Computed values

At the PBE level, TaVO5 in P2/m, No. 10 (remark: doubtful: it includes the strain energy of another functional's geometry) shows a formation energy of -2.37 eV per atom. At the PBEsol level, TaMoN2 in P-6m2 shows a formation energy of -0.90 eV per atom. According to WC, FeNi5 in P-3m1, No. 164 (remark: doubtful: it includes the strain energy of another functional's geometry) has a formation energy of 0.00 eV per atom. At the LDA level, Ag2InGaTe4 in Aem2, No. 39 shows a formation energy of -0.17 eV per atom.